Computed values

When a Ga atom (neighbours O at 1.83, 1.85 and 1.86 Å; H at 1.56 Å; nearest metal Ga at 2.87 Å; 1.56 Å from the defect) at an O vacancy holding one H (charge +1; as H on metal; the missing O was bonded to 2 Ga and 1 Zn; nearest metals Ga at 1.6 Å, Zn at 2.3 Å, Ga at 2.8 Å, Ga at 2.8 Å and Ga at 3.2 Å) in amorphous Ga-Zn-O with Ga:Zn = 5:1 is calculated with r²SCAN (remark: such values missed their lab check; a learned potential made the glass), the NQCC C_Q for Ga-71 is -21.5 MHz and the electric field gradient asymmetry parameter is 0.43.
When a Ga atom (bonded to 4 O; 3.56 Å from the defect) at an O vacancy holding one H (charge +1; as H on metal; the missing O was bonded to 1 In and 3 Zn; nearest metals Zn at 1.8 Å, Zn at 1.8 Å, Zn at 2.0 Å, In at 2.4 Å and Ga at 3.6 Å) in amorphous In-Ga-Zn oxide (In:Ga:Zn = 1:1:4) is calculated with r²SCAN (remark: such values missed their lab check; a learned potential made the glass; the sign means little, as η is near 1), the NQCC C_Q for Ga-71 is 10.0 MHz and the electric field gradient asymmetry parameter is 0.92.